Calculated properties

formula; space group; theory; result
NpPt2Ge2; #64; r2SCAN; magnetic moment 0.00 μB per atom
BaHgTe2; #26; r²SCAN+rVV10; magnetic moment 0.00 μB per atom
La3SbSe3; #5; HSEsol; "calculated band gap with spin-orbit coupling 0.71 eV; energy above competing phases -6 meV/atom"
β-Cu2HgI4; -; an optimally tuned hybrid (PBE-based, with a spin-orbit correction); calculated excess of the least direct gap over the band gap, by the optimally tuned hybrid 0.00 eV